First-principles data

| Compound | Symmetry | Theory | Remark | net magnetization [Bohr magnetons per atom] |
|---|---|---|---|---|
| lithium nickel oxide LiNi3O4 | Pm-3m | r²SCAN+U | the magnetic order is undecided | 0.21 |
| Zr2InC MAX phase | - | PBEsol | - | 0.00 |
| MgNiCu4 | Cmmm | r2SCAN | - | 0.00 |
| sodium barium bismuth antimonide Na3Ba3Bi2Sb | P-62m | r²SCAN+rVV10 | - | 0.00 |
| WO3 | I41md | r2SCAN | - | 0.00 |
| LiCo2Se4 | P-3m1 | PBE | - | 0.00 |
| KCaH3 | Pm-3m | HSE06+D3 | - | 0.00 |
| Ba3ReN4F | I4/mcm | r2SCAN | - | 0.00 |
| Pb2BiNbO6 | R3 | HSE06 | - | 0.00 |
| NaAsF6 | I4/m | r2SCAN | - | 0.00 |
| cesium lutetium cadmium telluride CsLuCdTe3 | Cmcm | r²SCAN+rVV10 | - | 0.00 |
| lithium platinum hydride LiPtH2 | R-3m | r2SCAN | - | 0.00 |
| BaAl(BO3)F2 | P-62c | r2SCAN | - | 0.00 |
| cesium indium chloride CsInCl3 | Fm-3m | rev-vdW-DF2 | - | 0.00 |
| Tl3CS3Cl | R3m | r²SCAN+rVV10 | - | 0.00 |
| potassium calcium yttrium oxide KCa2YO4 | Cm | r²SCAN+rVV10 | - | 0.00 |
| K5NaO2Cl2 | Amm2 | r²SCAN+rVV10 | - | 0.00 |
| LiHoIn2 | Cmcm | r2SCAN | 4f moments left out | 0.00 |
| Zr-Ni-Pb compound ZrNiPb | F-43m | r2SCAN | - | 0.00 |
| Zr-Mo compound ZrMo | Pm-3m | r2SCAN | - | 0.00 |
| Ta-Au-Al compound Ta6AuAl | Pm-3 | r2SCAN | - | 0.00 |
| BaTeI | P21/c | r²SCAN+rVV10 | - | 0.00 |
| lithium cadmium phosphide Li4CdP2 | P-4m2 | r²SCAN+rVV10 | - | 0.00 |
| Rb2SbCl5 | I4mm | r²SCAN+rVV10 | - | 0.00 |